Task: estimate the DFT-LDA result for SrZn$_{2}$AlSi [Imm2, orthorhombic] (at the lattice parameters of CaZn$_{2}$AlSi).
Answer: density of states within about 0.2 eV of the Fermi level 0.187 states/eV per atom

Task: estimate the LDA (VWN) result for BaMgAlSn$_{2}$ [I$\bar{4}$m2, tetragonal] ([001]–[100] shear strain: +1.5%).
Answer: density of states within about 0.2 eV of the Fermi level 0.410 states/eV per atom

Q: What does DFT-LDA give for Y$_{3}$Sc$_{3}$AuSi$_{2}$ [P$\bar{6}$2m, hexagonal]?
A: The density of states within about 0.2 eV of the Fermi level is 1.671 states/eV per atom.

Q: What does r²SCAN-L give for CaFe$_{2}$SiP [I4mm, tetragonal]?
A: The density of states within about 0.2 eV of the Fermi level is 0.791 states/eV per atom.

Task: estimate the GGA-PBEsol result for FeB [P-6m2] (+2.25% biaxial strain in the (11-20) plane, other dimensions held).
Answer: density of states within about 0.2 eV of the Fermi level 0.488 states/eV per atom, mean Fermi velocity 3.329 10⁵ m/s, energy relative to the unstrained cell 18.69 meV/atom and mean in-plane stress, positive in tension 15.92 GPa

Q: What does SCAN give for SrMn$_{2}$Bi$_{2}$ [P$\bar{3}$m1, trigonal] (at the lattice parameters of CaMn$_{2}$Bi$_{2}$)?
A: The density of states within about 0.2 eV of the Fermi level is 0.318 states/eV per atom, the spin polarisation near the Fermi level is -64.25 % and the largest spin moment on one atom is 4.398 μB.

Task: estimate the HSE result for La$_{5}$ScIn$_{2}$N$_{2}$ [I4/mmm, tetragonal].
Answer: density of states within about 0.2 eV of the Fermi level 0.409 states/eV per atom

Q: What does rev-vdW-DF2 give for FeCuP [P4/nmm, tetragonal]?
A: The density of states within about 0.2 eV of the Fermi level is 0.489 states/eV per atom.

Task: estimate the GGA-PBEsol result for In$_{3}$NAsSb [P3m1, trigonal] (under uniaxial strain of -0.5% in the [1$\bar{1}$00] direction).
Answer: density of states within about 0.2 eV of the Fermi level 0.191 states/eV per atom, resistivity times mean free path, ρλ (mean over directions) 62.05 10⁻¹⁶ Ω m², energy relative to the unstrained cell 0.051 meV/atom and uniaxial stress, positive in tension -0.168 GPa

Task: estimate the GGA-PBEsol result for AlBAsSb [Pmm2] (+4.5% uniaxial strain along [001], other dimensions held).
Answer: density of states within about 0.2 eV of the Fermi level 0.136 states/eV per atom, energy relative to the unstrained cell 19.09 meV/atom and uniaxial stress, positive in tension 6.333 GPa

Task: estimate the r²SCAN+rVV10 result for Ge$_{2}$SSe$_{2}$Te [P3m1, trigonal].
Answer: density of states within about 0.2 eV of the Fermi level 0.398 states/eV per atom

Q: What does MS1 give for ScTiN [P$\bar{6}$m2, hexagonal] (at the lattice parameters of ScZrN)?
A: The density of states within about 0.2 eV of the Fermi level is 0.535 states/eV per atom.

Q: What does TPSS give for TiTaMnNi [F$\bar{4}$3m, cubic] (at the lattice parameters of TiTaMnIr)?
A: The density of states within about 0.2 eV of the Fermi level is 1.177 states/eV per atom, the mean Fermi velocity is 2.669 10⁵ m/s and the largest spin moment on one atom is 0.000 μB.

Q: What does optPBE-vdW give for HfZrMoTe$_{6}$ [P3m1, trigonal]?
A: The density of states within about 0.2 eV of the Fermi level is 0.445 states/eV per atom.

Q: What does HISS give for ZrNbW4 [F-43m]?
A: The density of states within about 0.2 eV of the Fermi level is 0.339 states/eV per atom.

Task: estimate the GGA-PBEsol result for alpha-Sn [Fd-3m] (-0.8% uniaxial strain along [001]).
Answer: density of states within about 0.2 eV of the Fermi level 0.069 states/eV per atom, energy relative to the unstrained cell 0.334 meV/atom and uniaxial stress, positive in tension -0.307 GPa

Task: estimate the r²SCAN+SOC result for CaLa2Zn [P4/mmm] (+0.8% biaxial strain in the (100) plane).
Answer: density of states within about 0.2 eV of the Fermi level 1.082 states/eV per atom, mean Fermi velocity 2.544 10⁵ m/s, energy relative to the unstrained cell 0.558 meV/atom and mean in-plane stress, positive in tension 0.319 GPa

Q: What does AM05 give for Mn2InP2 [Cmmm] (on the lattice of Mn2InB2)?
A: The density of states within about 0.2 eV of the Fermi level is 0.537 states/eV per atom.

Task: estimate the TM result for YAl$_{2}$ [P6/mmm, hexagonal].
Answer: density of states within about 0.2 eV of the Fermi level 0.402 states/eV per atom and mean Fermi velocity 5.887 10⁵ m/s

Q: What does DFT-LDA give for HfTe$_{2}$ [R$\bar{3}$m, rhombohedral]?
A: The density of states within about 0.2 eV of the Fermi level is 0.276 states/eV per atom.

Q: What does DFT-LDA give for HfNb$_{2}$RuN$_{4}$ [P3m1, trigonal]?
A: The density of states within about 0.2 eV of the Fermi level is 0.386 states/eV per atom.

Q: What does r²SCAN give for SmIr$_{2}$Sn$_{2}$ [I4/mmm, tetragonal]?
A: The density of states within about 0.2 eV of the Fermi level is 1.211 states/eV per atom, the spin polarisation near the Fermi level is 72.72 %, the shear modulus (Hill average) is 51.43 GPa, the Young's modulus (Hill average) is 133.5 GPa, the elastic constant C11 is 179.4 GPa and the elastic constant C12 is 79.60 GPa.

Task: estimate the GGA-PBEsol result for SrAu2PdGe [Imm2].
Answer: density of states within about 0.2 eV of the Fermi level 0.425 states/eV per atom, shear modulus (Hill average) 24.57 GPa, Young's modulus (Hill average) 67.71 GPa, Drude plasma energy (mean over directions) 4.816 eV, resistivity times mean free path, ρλ (mean over directions) 15.18 10⁻¹⁶ Ω m² and Poisson's ratio (Hill average) 0.378

Q: What does HSEsol give for TiCoAl2 [P4/mmm]?
A: The density of states within about 0.2 eV of the Fermi level is 0.471 states/eV per atom and the mean Fermi velocity is 4.569 10⁵ m/s.